Simulation summary

Calculations on CaAs₂O₆ [R3, no. 146] with r²SCAN yield an incompressibility of 96 GPa.

Calculations on CsMo₂Br₆Cl [I4₁/amd, no. 141] with HSE06 yield a HSE06-calculated average altermagnetic (AM) splitting of opposite-spin bands of 0.049 eV.

Calculations on InCr2BS6 [C2/m] with r2SCAN+rVV10 yield a density ρ of 3.72 g/cm3, an energy relative to competing phases of 15 meV/atom and a cohesive energy per atom of 4.32 eV atom⁻¹.

Calculations on ordered Mg₀.₂₅Hg₀.₇₅O [C2, no. 5] with r2SCAN+rVV10 yield a calculated smallest direct gap of 1.14 eV.

Calculations on KCaFeRu₃P₄ [Pmm2, no. 25] with r²SCAN yield a density ρ of 5.24 g/cm3, an energy relative to competing phases of 27 meV/atom, a cohesive energy per atom of 4.80 eV atom⁻¹ and a DOS(E_F) of 0.29 per eV per atom.

With r²SCAN, we obtain for LiFeAlH6 [R3] an E_form of -0.24 eV atom⁻¹.

With r²SCAN, we obtain for Sr4Be3Si20 [Pm-3n] an E_form of -0.16 eV atom⁻¹.

Calculations on the (10-10) face of Sc₂GaVN₂ [P6₃/mmc, no. 194] with r²SCAN yield a workfunction of 3.27 eV.

Calculations on Fe₉ZnAl₁₇ [I4mm, no. 107] with r²SCAN yield a net magnetic moment μ of 0.00 μ_B/atom.

Calculations on NaBaTi₅OsO₁₄ [R3m, no. 160] with r2SCAN+U yield a largest site-resolved magnetic moment of 1.18 μB, a μ_0M of 0.00 T and a magnetic energy difference ΔE = E_other − E_FM (lowest-energy other order) of -133 meV per magnetic atom.

Calculations on SrRu₄Si₂ [Cmmm, no. 65] with r²SCAN yield an E_form of -0.42 eV atom⁻¹.

Calculations on Co₃CuBeSi₃ [R3, no. 146] with r²SCAN yield an E_form of -0.31 eV atom⁻¹.